Computed values

Within DFT-r2SCAN, the Ir-Au compound IrAu8 [I4/mmm] is found to have a density of 19.06 g/cm³, an energy above competing phases of 162 meV/atom, a cohesive energy of 3.67 eV/atom and a states at Fermi level of 0.53 per eV per atom.

Ti3PtN [R-3c] was studied in DFT-r2SCAN, where its density equals 8.60 g/cm³, its energy above competing phases equals -46 meV/atom, its cohesive energy equals 6.26 eV/atom and its states at Fermi level equals 0.54 per eV per atom.

fresnoite-type Ba2VSi2O8 was studied in r²SCAN+U, where its density equals 4.47 g/cm³ and its energy above competing phases equals -11 meV/atom.

Within DFT-r2SCAN, the V-Fe-Co-Ga compound VFeCoGa [F-43m] is found to have a density of 8.24 g/cm³, an energy above competing phases of 22 meV/atom, a cohesive energy of 4.46 eV/atom and a states at Fermi level of 0.35 per eV per atom.

Within rev-vdW-DF2, zirconium pentatelluride [Cmcm] is found to have a density of 6.02 g/cm³, an energy above competing phases of -6 meV/atom and a states at Fermi level of 0.06 per eV per atom. As measured, it has a density of 6.079 g/cm³ (298 K, pycnometry).

the Pa-Co compound PaCo3 [Pm-3m] was studied in OFR2, where its density equals 12.72 g/cm³ and its states at Fermi level equals 0.56 per eV per atom.

the La-Pd-Sn compound La2Pd2Sn [C2/c] was studied in DFT-r2SCAN, where its density equals 8.29 g/cm³, its cohesive energy equals 4.81 eV/atom and its states at Fermi level equals 0.264 per eV per atom.

Within DFT-r2SCAN, Pr3Ge2Si2 [Immm] is found to have a density of 6.26 g/cm³, an energy above competing phases of 5 meV/atom and a states at Fermi level of 0.32 per eV per atom.

lead(II) oxide [P4/nmm] was studied in DFT-r2SCAN, where its density equals 8.74 g/cm³, its energy above competing phases equals -196 meV/atom and its cohesive energy equals 4.08 eV/atom. As measured, it has a density of 9.334 g/cm³ (litharge, tetragonal, X-ray) and a cohesive energy of 3.4214 eV per atom (red, 0 K).

Al(SeH)Se [Pca21] was studied in DFT-r2SCAN, where its density equals 3.37 g/cm³, its energy above competing phases equals 15 meV/atom and its cohesive energy equals 3.37 eV/atom.

Within DFT-r2SCAN, hafnium monosilicide [Cmcm] (non-spin-polarized) is found to have a density of 10.17 g/cm³, a cohesive energy of 6.37 eV/atom and a states at Fermi level of 0.219 per eV per atom. Experimentally, HfSi (FeB type, Pnma) has a density of 10.27 g/cm³.

Within DFT-r2SCAN, NaCaBr3 [R-3] is found to have a density of 3.21 g/cm³, an energy above competing phases of 4 meV/atom and a cohesive energy of 3.54 eV/atom.